Calculated properties

Ga on Ru's site in amorphous Ru50Zr50, mean over sites
functional: PBEsol on r2SCAN geometries
remark: the same calculation in r2SCAN missed its lab check; a learned potential made the glass; some hops differ from the host atom's; sites were chosen for an easy hop of the host's atom
activation energy of the vacancy hop relative to Ru's own (barrier difference less binding): 0.21 eV

MgO (Fm-3m), interstitial P, charge -1
functional: GGA-PBEsol
distance from P to O (the nearest O): 1.64 Å
stretching force constant between P and O (the nearest O): 27.9 eV/Å²
distance from P to Mg (the 3 nearest Mg): 2.22 Å
stretching force constant between P and Mg (the 3 nearest Mg): 13.0 eV/Å²
distance from P to Mg (the 4th to 6th nearest Mg): 2.40 Å
stretching force constant between P and Mg (the 4th to 6th nearest Mg): 5.1 eV/Å²

monoclinic HfO2 (P21/c), S on O's site next to a vacancy of Hf, charge -1, spin 1/2, on the O site with 3 Hf at a mean 2.08 Å, about C1 symmetry, nucleus: O with 3 Hf at 2.03 to 2.18 Å, 5.01 Å from the atom with the most spin
functional: PBEsol on HSE06 geometries
remark: this charge is never the stable one; the sign means little, as η is near 1
quadrupole coupling eQVzz/h of ¹⁷O: 0.53 MHz

Si dangling bond backed by two O and one Si near the SiO2/Si(111) interface, 1.4 Å into the amorphous SiO2 from interface 1, total charge +1, reaction: Si-H → bare Si + H in a nearby bond
functional: r²SCAN
remark: one path at one site in one model; only H's modes are counted; the same calculation in HSE06 missed its lab check
zero-point correction to the forward barrier (with hydrogen): -0.143 eV
zero-point correction to the forward barrier (with deuterium): -0.101 eV
zero-point correction to the reverse barrier (with hydrogen): -0.096 eV
zero-point correction to the reverse barrier (with deuterium): -0.068 eV
zero-point correction to the reaction energy (with hydrogen): -0.048 eV
zero-point correction to the reaction energy (with deuterium): -0.034 eV

In-Ga-Zn oxide (amorphous, 2:1:1 metal atomic ratio), O atom (bonded to 3 In; 3.36 Å from the defect) at an O vacancy holding one H (charge +1; as H on metal; the missing O was bonded to 3 In; nearest metals In at 1.9 Å, In at 2.1 Å, In at 2.3 Å, In at 3.1 Å and Ga at 3.3 Å)
functional: r²SCAN
remark: not checked against measurements; a learned potential made the glass; without the cell's charged background, about 0.2 eV higher per unit of positive charge; with the core hole its sign may differ
initial-state O 1s binding-energy shift (relative to its element's mean in the defect-free film): -0.71 eV
initial-state O 1s binding-energy shift (relative to the same atom without the defect): 0.19 eV

pristine monoclinic ZrO2(-111), Zn atom (bonded to 3 O of the surface) of the adsorbed product of the step ZnEt* → Zn* + Et* (earlier: ZnEt2 dissociates at its bond to Et), coverage 0.75 × 10¹⁴ cm⁻²
functional: r2SCAN ΔSCF on r2SCAN+rVV10 geometries
remark: not checked against measurements; the product may have lower forms; less sure, as electrons probably drifted into a level that the hole pulls down
core-level Zn 2p3/2 binding-energy shift (relative to Zn bonded to 2 C in gaseous ZnEt2): -0.58 eV
final-state (screening) part of the Zn 2p3/2 shift (relative to Zn bonded to 2 C in gaseous ZnEt2): -1.19 eV

gaseous SnMe3(CH2Ph), name: (benzyl)trimethyltin
functional: G0W0@ωB97X-D3(BJ)//ωB97X-D3(BJ)
remark: not checked against measurements
binding energy of occupied level 8 (counted from the highest, with levels of like energy grouped): 13.8 eV
binding energy of occupied level 9 (counted from the highest, with levels of like energy grouped): 14.1 eV
binding energy of occupied level 10 (counted from the highest, with levels of like energy grouped): 14.1 eV
binding energy of occupied level 11 (counted from the highest, with levels of like energy grouped): 14.3 eV
binding energy of occupied level 12 (counted from the highest, with levels of like energy grouped): 15.1 eV
binding energy of occupied level 13 (counted from the highest, with levels of like energy grouped): 15.3 eV

diamond (C), Mg-vacancy complex, most stable geometry for each charge state
functional: r²SCAN
lowest principal value of the elastic dipole (positive if it expands the crystal) (charge -2, Fermi level at the valence band top): 0.7 eV
middle principal value of the elastic dipole (positive if it expands the crystal) (charge -2, Fermi level at the valence band top): 26.8 eV
highest principal value of the elastic dipole (positive if it expands the crystal) (charge -2, Fermi level at the valence band top): 26.8 eV